Q: What does r²SCAN give for a (01-12) slab of Na4Sn2Si3O12 (R-3c, no. 167)?
A: The ionization energy is 5.40 eV.

Task: estimate the r²SCAN result for a (110) slab of NaBiCd4O4(BO3)2 (Pnma, no. 62).
Answer: ionization energy 5.71 eV

Q: What does r²SCAN+U+rVV10 give for a (110) slab of iron(II) nitrate (C2/c, no. 15)?
A: The ionization energy is 6.71 eV.

Q: What does r²SCAN give for a (011) slab of Be2GaSi2N5 (C222_1, no. 20)?
A: The ionization energy is 6.08 eV.

Task: estimate the r²SCAN result for a (101) slab of ScAlSF4 (P4/mmm, no. 123).
Answer: ionization energy 6.66 eV

Task: estimate the r²SCAN+rVV10 result for a (010) slab of Zn4S3Cl2 (Cmc2_1, no. 36).
Answer: ionization energy 8.03 eV

As measured, SnO (P4/nmm) has an ionisation energy of 4.65 eV (film, p-type, measured in air, photoelectron spectroscopy in air).
Task: estimate the r²SCAN+rVV10 result for the (001) surface of α-SnO (P4/nmm).
Answer: ionization energy 4.44 eV

Q: What does r²SCAN give for a (001) slab of SrHfAsN (P4/nmm, no. 129)?
A: The ionization energy is 2.89 eV.

Q: What does r²SCAN+rVV10 give for the (01-11) surface of MgCd2P2 (P-3m1)?
A: The ionization energy is 4.50 eV.

Q: What does r²SCAN+rVV10 give for a (010) slab of lead selenide (Cmcm, no. 63)?
A: The ionization energy is 4.56 eV.

Task: estimate the r²SCAN+rVV10 result for a (001) slab of anorpiment (arsenic trisulfide).
Answer: ionization energy 5.79 eV

Task: estimate the r²SCAN+rVV10 result for a (110) slab of Fr2SrF4 (Pbam, no. 55).
Answer: ionization energy 5.61 eV

Task: estimate the r²SCAN result for a (0001) slab of hafnium disulfide (P-3m1, no. 164).
Answer: ionization energy 6.71 eV

Task: estimate the r²SCAN+rVV10 result for a (0001) slab of WSi2N4 (P6_3/mmc, no. 194).
Answer: ionization energy 5.16 eV

Q: What does r²SCAN+rVV10 give for a (001) slab of Cs2Sc4O7 (C2/m, no. 12)?
A: The ionization energy is 2.73 eV.

Task: estimate the r²SCAN+rVV10 result for a (11-20) slab of ScZnAsS (R3m, no. 160).
Answer: ionization energy 4.94 eV

Q: What does r²SCAN+rVV10 give for a (130) slab of post-perovskite CaPtO3?
A: The ionization energy is 4.29 eV.

Task: estimate the r²SCAN result for a (001) slab of stannite-type silver zinc tin sulfide.
Answer: ionization energy 5.29 eV

Task: estimate the r²SCAN result for a (10-14) slab of smithsonite (zinc carbonate) (R-3c, no. 167).
Answer: ionization energy 7.00 eV

Task: estimate the r²SCAN result for a (310) slab of Ag3TaO4 (I-43m, no. 217).
Answer: ionization energy 5.68 eV

Q: What does r²SCAN give for a (11-20) slab of ThW6S8 (R-3, no. 148)?
A: The ionization energy is 5.09 eV.

Task: estimate the r²SCAN result for a (111) slab of Cs3ErAs2 (Ia-3, no. 206) (remark: 4f levels left out).
Answer: ionization energy 1.70 eV

Task: estimate the r²SCAN result for a (11-20) slab of Sc2CO (P-6m2, no. 187).
Answer: ionization energy 2.88 eV

Task: estimate the r²SCAN+rVV10 result for a (110) slab of ordered In0.5Ga0.5Sb (Pmc2_1, no. 26).
Answer: ionization energy 4.73 eV